First-principles data

| compound | system | theory | remark | result |
|---|---|---|---|---|
| amorphous In-Ga-Zn-O (In:Ga:Zn = 2:1:3) | H on metal at an O vacancy holding one H (charge -1; with two electrons trapped on metals) | LAK on r2SCAN geometries | such values missed their lab check, which had only other elements; a learned potential made the glass; some sites may ionize in a larger cell; some sites include a lasting rearrangement of the glass; most sites are probably less stable than at charge +1 | size of the quadrupole coupling C_Q of ²H (mean over 6 sites) 0.066 MHz; size of the quadrupole coupling C_Q of ²H (lowest of 6 sites) 0.054 MHz; size of the quadrupole coupling C_Q of ²H (highest of 6 sites) 0.078 MHz; scatter (1σ) of the size of the quadrupole coupling C_Q of ²H (over 6 sites) 0.008 MHz |
| InGaZnO4 (amorphous) | hydroxyl's H at interstitial H (charge +1) | LAK on r2SCAN geometries | such values missed their lab check, which had only other elements; a learned potential made the glass; some sites aren't minima in HSE06; some sites include a lasting rearrangement of the glass | size of the quadrupole coupling C_Q of ²H (mean over the 11 sites where its O is bonded to 1 In and 2 Zn) 0.235 MHz |
| amorphous InZnO_x (In/Zn = 1/5) | H on metal at an O vacancy holding two H (charge 0) | r²SCAN | such values missed their lab check, which had only other elements; a learned potential made the glass | size of the quadrupole coupling C_Q of ²H (mean over 4 sites) 0.064 MHz; size of the quadrupole coupling C_Q of ²H (lowest of 4 sites) 0.052 MHz; size of the quadrupole coupling C_Q of ²H (highest of 4 sites) 0.085 MHz; scatter (1σ) of the size of the quadrupole coupling C_Q of ²H (over 4 sites) 0.015 MHz |
| amorphous InZnO_x (In/Zn = 2/1) | H on metal at an O vacancy holding two H (charge 0) | r²SCAN | such values missed their lab check, which had only other elements; a learned potential made the glass; some sites aren't minima in HSE06 | size of the quadrupole coupling C_Q of ²H (mean over 4 sites) 0.057 MHz; size of the quadrupole coupling C_Q of ²H (lowest of 4 sites) 0.046 MHz; size of the quadrupole coupling C_Q of ²H (highest of 4 sites) 0.076 MHz; scatter (1σ) of the size of the quadrupole coupling C_Q of ²H (over 4 sites) 0.014 MHz |
| amorphous InZnO_x (In/Zn = 1/1) | H on metal at interstitial H (charge -1) | LAK on r2SCAN geometries | such values missed their lab check, which had only other elements; a learned potential made the glass; some sites may ionize in a larger cell; some sites include a lasting rearrangement of the glass; most sites probably have a lower form | size of the quadrupole coupling C_Q of ²H (mean over 16 sites) 0.059 MHz; size of the quadrupole coupling C_Q of ²H (lowest of 16 sites) 0.031 MHz; size of the quadrupole coupling C_Q of ²H (highest of 16 sites) 0.096 MHz; scatter (1σ) of the size of the quadrupole coupling C_Q of ²H (over 16 sites) 0.018 MHz; size of the quadrupole coupling C_Q of ²H (mean over the 3 sites where it's bonded to 2 In) 0.051 MHz; size of the quadrupole coupling C_Q of ²H (mean over the 6 sites where it's bonded to 1 In and 1 Zn) 0.072 MHz |
| amorphous In-Ga-Zn-O (In:Ga:Zn = 1:2:1) | hydroxyl's H at an O vacancy holding two H (charge +2) | LAK on r2SCAN geometries | such values missed their lab check, which had only other elements; a learned potential made the glass; some sites include a lasting rearrangement of the glass | size of the quadrupole coupling C_Q of ²H (mean over 4 sites) 0.228 MHz; size of the quadrupole coupling C_Q of ²H (lowest of 4 sites) 0.132 MHz; size of the quadrupole coupling C_Q of ²H (highest of 4 sites) 0.307 MHz; scatter (1σ) of the size of the quadrupole coupling C_Q of ²H (over 4 sites) 0.082 MHz |
| amorphous InZnO_x (In/Zn = 1/2) | H on metal at an O vacancy holding one H (charge +1) | LAK on r2SCAN geometries | such values missed their lab check, which had only other elements; a learned potential made the glass; some sites include a lasting rearrangement of the glass | size of the quadrupole coupling C_Q of ²H (mean over 6 sites) 0.044 MHz; size of the quadrupole coupling C_Q of ²H (lowest of 6 sites) 0.029 MHz; size of the quadrupole coupling C_Q of ²H (highest of 6 sites) 0.056 MHz; scatter (1σ) of the size of the quadrupole coupling C_Q of ²H (over 6 sites) 0.010 MHz |
| amorphous In-Ga-Zn-O (In:Ga:Zn = 1:1:4) | hydroxyl's H at interstitial H (charge +1) | HSE06 on r2SCAN geometries | such values missed their lab check, which had only other elements; a learned potential made the glass; some sites include a lasting rearrangement of the glass | size of the quadrupole coupling C_Q of ²H (mean over the 3 sites where its O is bonded to 3 Zn) 0.220 MHz |
| amorphous In-Ga-Zn-O (In:Ga:Zn = 1:4:1) | hydroxyl's H at interstitial H (charge -1; with two electrons trapped on metals) | r²SCAN | such values missed their lab check, which had only other elements; a learned potential made the glass; some sites may ionize in a larger cell; some sites include a lasting rearrangement of the glass; most sites are probably less stable than at charge +1 | size of the quadrupole coupling C_Q of ²H (mean over 8 sites) 0.232 MHz; size of the quadrupole coupling C_Q of ²H (lowest of 8 sites) 0.200 MHz; size of the quadrupole coupling C_Q of ²H (highest of 8 sites) 0.296 MHz; scatter (1σ) of the size of the quadrupole coupling C_Q of ²H (over 8 sites) 0.040 MHz |
| amorphous In-Ga-Zn-O (In:Ga:Zn = 4:2:3) | hydroxyl's H at interstitial H (charge -1; with two electrons trapped on metals) | LAK on r2SCAN geometries | such values missed their lab check, which had only other elements; a learned potential made the glass; most sites may ionize in a larger cell; some sites include a lasting rearrangement of the glass; most sites are probably less stable than at charge +1 | size of the quadrupole coupling C_Q of ²H (mean over the 5 sites where its O is bonded to 2 In and 1 Zn) 0.233 MHz; size of the quadrupole coupling C_Q of ²H (mean over the 3 sites where its O is bonded to 3 In) 0.222 MHz; size of the quadrupole coupling C_Q of ²H (mean over the 4 sites where its O is bonded to 1 In and 2 Zn) 0.252 MHz |
| amorphous In-Ga-Zn-O (In:Ga:Zn = 4:1:1) | hydroxyl's H at interstitial H (charge -1; with two electrons trapped on metals) | r²SCAN | such values missed their lab check, which had only other elements; a learned potential made the glass; some sites may ionize in a larger cell; some sites aren't minima in HSE06; some sites include a lasting rearrangement of the glass; most sites are probably less stable than at charge +1 | size of the quadrupole coupling C_Q of ²H (mean over the 4 sites where its O is bonded to 3 In) 0.250 MHz; size of the quadrupole coupling C_Q of ²H (mean over the 3 sites where its O is bonded to 1 In and 1 Ga) 0.262 MHz |
| amorphous In-Ga-Zn oxide (In:Ga:Zn = 1:3:2) | H on metal at interstitial H (charge -1) | LAK on r2SCAN geometries | such values missed their lab check, which had only other elements; a learned potential made the glass; some sites aren't minima in HSE06; some sites include a lasting rearrangement of the glass; most sites probably have a lower form | size of the quadrupole coupling C_Q of ²H (mean over the 8 sites where it's bonded to 1 In and 1 Zn) 0.055 MHz; size of the quadrupole coupling C_Q of ²H (mean over the 3 sites where it's bonded to 2 Zn) 0.071 MHz |
| amorphous In-Ga-Zn-O (In:Ga:Zn = 3:1:1) | H on metal at an O vacancy holding one H (charge -1; with two electrons trapped on metals) | LAK on r2SCAN geometries | such values missed their lab check, which had only other elements; a learned potential made the glass; most sites may ionize in a larger cell; some sites include a lasting rearrangement of the glass; most sites are probably less stable than at charge +1 | size of the quadrupole coupling C_Q of ²H (mean over 9 sites) 0.064 MHz; size of the quadrupole coupling C_Q of ²H (lowest of 9 sites) 0.043 MHz; size of the quadrupole coupling C_Q of ²H (highest of 9 sites) 0.092 MHz; scatter (1σ) of the size of the quadrupole coupling C_Q of ²H (over 9 sites) 0.018 MHz |
| amorphous In-Ga-Zn oxide (In:Ga:Zn = 1:1:2) | H on metal at an O vacancy holding two H (charge 0) | LAK on r2SCAN geometries | such values missed their lab check, which had only other elements; a learned potential made the glass; some sites include a lasting rearrangement of the glass | size of the quadrupole coupling C_Q of ²H (mean over 10 sites) 0.070 MHz; size of the quadrupole coupling C_Q of ²H (lowest of 10 sites) 0.053 MHz; size of the quadrupole coupling C_Q of ²H (highest of 10 sites) 0.090 MHz; scatter (1σ) of the size of the quadrupole coupling C_Q of ²H (over 10 sites) 0.012 MHz |
| amorphous GaZnO_x (Ga/Zn = 2/1) | H on metal at interstitial H (charge -1) | r²SCAN | such values missed their lab check, which had only other elements; a learned potential made the glass; most sites include a lasting rearrangement of the glass; most sites probably have a lower form | size of the quadrupole coupling C_Q of ²H (mean over 6 sites) 0.067 MHz; size of the quadrupole coupling C_Q of ²H (lowest of 6 sites) 0.047 MHz; size of the quadrupole coupling C_Q of ²H (highest of 6 sites) 0.087 MHz; scatter (1σ) of the size of the quadrupole coupling C_Q of ²H (over 6 sites) 0.016 MHz |
| amorphous InGaO_x (In/Ga = 1/2) | H on metal at an O vacancy holding two H (charge 0) | HSE06 on r2SCAN geometries | such values missed their lab check, which had only other elements; a learned potential made the glass; some sites include a lasting rearrangement of the glass | size of the quadrupole coupling C_Q of ²H (mean over 4 sites) 0.071 MHz; size of the quadrupole coupling C_Q of ²H (lowest of 4 sites) 0.029 MHz; size of the quadrupole coupling C_Q of ²H (highest of 4 sites) 0.099 MHz; scatter (1σ) of the size of the quadrupole coupling C_Q of ²H (over 4 sites) 0.030 MHz |
| amorphous InGaO_x (In/Ga = 2/1) | H on metal at an O vacancy holding one H (charge +1) | r²SCAN | such values missed their lab check, which had only other elements; a learned potential made the glass; some sites include a lasting rearrangement of the glass | size of the quadrupole coupling C_Q of ²H (mean over 5 sites) 0.055 MHz; size of the quadrupole coupling C_Q of ²H (lowest of 5 sites) 0.036 MHz; size of the quadrupole coupling C_Q of ²H (highest of 5 sites) 0.072 MHz; scatter (1σ) of the size of the quadrupole coupling C_Q of ²H (over 5 sites) 0.015 MHz |